| Compound | Symmetry | Case | Theory | Remark | Result | experiment |
|---|---|---|---|---|---|---|
| rhombohedral Bi₂Te₂Se | R-3m | 2D form, 1L | PBE+D3(BJ) | - | nearest-neighbor distance averaged over all atoms 3.047 Å; out-of-plane distance between the outermost atoms 7.271 Å; cell length a 4.263 Å | - |
| fct FePt(110) slab | - | thickness t = 5.7 Å | DFT (LDA) | - | workfunction 5.39 eV | - |
| monoclinic ZnCdAl₄Se₈ | C2 | - | DFT-PBEsol | - | formation energy per atom -0.78 eV atom⁻¹ | - |
| bcc Fe | Im-3m | Mo_Fe defect, 1 out of 32 | DFT-PBEsol | doubtful | cell length a 2.802 Å; average nearest-neighbor distance at the 8-coordinate dopant site 2.460 Å; lattice volume change on a per-atom basis 1.627 % | - |
| monoclinic ScNbAlGaSb₂ | Cm | - | DFT-PBE | doubtful: it includes the strain energy of another functional's geometry | mixing enthalpy with respect to Amm2 ScNbGa₂Sb₂ and Amm2 ScNbAl₂Sb₂ 2.199 meV/atom | - |
| monoclinic Zr₂SiGe(010) slab | P2₁/m | thickness t = 5.8 Å | DFT (LDA) | - | workfunction 3.72 eV | - |
| Sc₂O₃ | - | thin film exposing the (0001) face, around 7 angstroms thick, outermost oxygen swapped out for selenium | WC | - | workfunction 4.87 eV | - |
| tetragonal Cu₂InGaSe₄ | I-4 | Cd_Cu defect (site 1 of 2), 1 out of 8 | DFT-PBE | - | cell length a 5.829 Å; lattice constant c 11.71 Å; average nearest-neighbor distance at the 4-coordinate dopant site 2.664 Å; lattice volume change on a per-atom basis 3.079 % | - |
| cubic Ag₂O(111) slab | - | thickness t = 8.2 Å | HSE06+D3(BJ) | - | ionisation energy 5.56 eV | - |
| tetragonal TiAl₂(001) slab | I4₁/amd | thickness t = 18.2 Å | vdW-DF-cx | - | DOS near EF (about ±0.2 eV) 0.457 states/eV per atom | - |
| monoclinic GeCN₂O | Cc | - | SevenNet-l3i5 (machine-learned potential) | - | B0 107 GPa | - |
| orthorhombic C | Fmmm | P_C defect, 1 out of 48 | PBE+rVV10L | doubtful: it includes the strain energy of another functional's geometry | energy of substitution 3.46 eV | - |
| SnGeBi₄Se₈ | - | Pb_Bi defect (site 3 of 4) in a sheet, x_Pb = 12.5% | HSE03 | - | calculated maximum gap around the Fermi energy 0.285 eV; calculated occupied-unoccupied gap 0.000 eV; total magnetization of the cell 1 μB; largest single-site spin moment (m_max) 0.129 μB | - |
| cubic Sn₃Si₅ | P-43m | - | DFT-PBEsol | - | B0 68 GPa | - |
| Ni | Fm-3m | - | AM05 | - | magnetization M 0.64 μ_B/atom | saturation moment per atom 0.606 μB (extrapolated to 0 K) |
| orthorhombic Pt₂CoNi₅ | Immm | - | EAM (force field) | - | atomic volume 11.5 Å³/atom | - |
| tetragonal RuO₂(001) slab | P4₂/mnm | thickness t = 7.7 Å | DFT-PBEsol | - | DOS near EF (about ±0.2 eV) 0.487 states/eV per atom | - |
| monoclinic Al₈Se₅S₃ | Pm | Cd_Al defect (site 7 of 8), 1 out of 16 | DFT (LDA) | doubtful: it includes the strain energy of another functional's geometry | energy of substitution 1.63 eV | - |
| monoclinic Ti₇NbN₈ | C2/m | neutral Vac_Ti defect (site 2 of 4), 32-atom supercell, referenced to the pure elements | DFT-PBEsol | - | formation energy 3.74 eV | - |
| Cu | - | thin film exposing the (111) face, around 10 angstroms thick, outermost copper swapped out for silver | DFT-PBE | - | DOS near EF (about ±0.2 eV) 0.284 states/eV per atom | - |
| trigonal CdPbSeTe(11-20) slab | P3m1 | thickness t = 11.6 Å | HSEsol | - | calculated minimum direct energy gap 2.019 eV | - |
| rhombohedral GaInO₃(0001) slab | R-3 | thickness t = 9.4 Å | DFT-PBEsol | - | ionisation energy 6.44 eV | - |
| 1T-PtSe₂ | - | 2D form, 2-layer-thick film | DFT (LDA) | - | conduction band minimum below the vacuum level 4.90 eV | - |
| beta-FeB | Pnma | (001) surface, 7.9 Å film | DFT-PBE | doubtful: it includes the strain energy of another functional's geometry | E_surf 2.63 J/m² | - |
| trigonal VGaSb | P3₁12 | - | PET-OMat-S (machine-learned potential) | without LO-TO splitting | highest Γ-point phonon frequency 245 cm^-1 | - |
| tetragonal NbAs(110) slab | I4₁md | thickness t = 6.1 Å | DFT-PBEsol | - | E_surf 2.15 J/m² | - |
| monoclinic Fe₃Ni₂ | C2/m | - | EAM (force field) | - | B0 212 GPa | Fe0.60Ni0.40 (alloy, Fm-3m): bulk modulus 129 GPa (paramagnetic-state modulus) |
| trigonal In₂SeS | P-3m1 | - | PBE+D3 | - | CBM effective mass 0.10 m₀ | - |
| InGaSe2 | P-3m1 | sheet, 1 layer | HSE06@PBE | doubtful | ionisation energy 6.49 eV | - |
| GaSe | - | 2D form | DFT (LDA) | - | conduction band minimum below the vacuum level 3.97 eV | - |
| monoclinic CoNiGeSi(100) slab | P2₁ | thickness t = 13.5 Å | DFT-PBEsol | - | nearest-neighbor distance averaged over all atoms 2.321 Å; vertical distance between the film's topmost and bottommost nuclei 12.36 Å; shortest interatomic distance 2.265 Å | - |
| hexagonal Ba₂Li₂CS | P-6m2 | neutral Vac_S defect, calculated in a cell of 24 atoms | DFT (r2SCAN) | - | calculated maximum gap around the Fermi energy 0.400 eV; calculated occupied-unoccupied gap 0.400 eV | - |